Computed values

intermetallic ScTiIr2 [P4/mmm, No. 123]
functional: r²SCAN
field gradient Vzz (Sc): -1.53 ×10²¹ V/m²
field gradient's asymmetry (Sc): 0.00
quadrupole coupling size (Sc): 8.14 MHz
highest NQR line (Sc): 1.74 MHz
field gradient Vzz (Ti): -0.24 ×10²¹ V/m²
field gradient's asymmetry (Ti): 0.00